Computed values

When NbCuSe2 [P21/m, monoclinic] is calculated with r²SCAN, the DOS(EF) is 0.30 per eV per atom.

When AlHf4C2O [P-6m2, hexagonal] is calculated with r²SCAN (remark: metallic, and in good metals electrons carry most of the heat), the Pugh's ratio B/G is 1.48, the speed of sound (longitudinal) is 5.41 km/s, the S-wave velocity VS is 3.22 km/s, the mean sound velocity vm is 3.57 km/s, the TD is 437 K and the minimum lattice thermal conductivity is 1.1 W m-1 K-1.

We ran r²SCAN on IrEuKH6 [F-43m, cubic] and found that its energy above the convex hull is 0.0 meV per atom, its E_coh is 3.30 eV/atom, its density is 5.71 g/cm3 and its ΔEf with SOC is -0.614 eV/atom.

We ran r²SCAN+rVV10 on HgRb4As2 [R-3m, rhombohedral] and found that its cell volume per atom is 42 Å³/atom.

When Ga2AgCa2 [P4/mbm, tetragonal] is calculated with r²SCAN, the Ca 3d projected DOS at the Fermi level (states/eV per Ca atom) is 0.32, the Ag 4d projected DOS at the Fermi level (states/eV per Ag atom) is 0.038, the Ga 4s projected DOS at the Fermi level (states/eV per Ga atom) is 0.029 and the Ga 4p projected DOS at the Fermi level (states/eV per Ga atom) is 0.61.

When ZrI2Br [Ama2, orthorhombic] is calculated with r²SCAN+rVV10, the number of 4d electrons per zirconium atom in filled states is 2.8, the centre of gravity of the occupied Zr 4d states with respect to the Fermi energy is -3.93 eV, the number of 5p electrons per iodine atom in filled states is 5.2, the centre of gravity of the occupied I 5p states with respect to the Fermi energy is -4.05 eV, the number of 4p electrons per bromine atom in filled states is 5.3 and the centre of gravity of the occupied Br 4p states with respect to the Fermi energy is -4.86 eV.

When Ta2Sr3O7 [I4/mmm, tetragonal] is calculated with r²SCAN, the Sr 4d projected DOS at the Fermi level (states/eV per Sr atom) is 0.069, the Ta 5d projected DOS at the Fermi level (states/eV per Ta atom) is 0.94 and the O 2p projected DOS at the Fermi level (states/eV per O atom) is 0.041.

We ran r²SCAN+U on MoSnGaO6 [P42nm, tetragonal] and found that its electron effective mass in the ab plane is 1.6 mₑ and its electron effective mass along c is 15 mₑ.